Calculations on BaInSnH (space group P3m1) with HSE06 hybrid DFT yield a mass density of 5.784 g/cm³, an average nearest-neighbor distance of 2.373 angstrom, an a of 4.767 angstrom, a c of 5.426 angstrom and an average distance from Ba to its 3 nearest neighbors of 2.785 angstrom. With HSE06 hybrid DFT, we obtain for CsKNbVN4 (space group Pmm2) (2 + 2 superlattice) a computed electronic band gap of 1.8 eV.